Simulation summary

## Ga4AlP4As in Cm, #8
LDA results
calculated band gap: 1.4 eV

## CuZnSSe in P3m1, #156, (11-20) slab, 5.7 Å film
PBEsol results
calculated band gap: 0.0 eV

## MgZnO2 in R3m, (11-20) surface, 8.1 Å film
PBEsol results
calculated band gap: 1.8 eV
expt.: Mg0.5Zn0.5O (alloy): band gap 4.5 eV (film, metastable solid solution)

## Au2Cu3 in C2/m, #12
PBEsol results
calculated band gap: 0.0 eV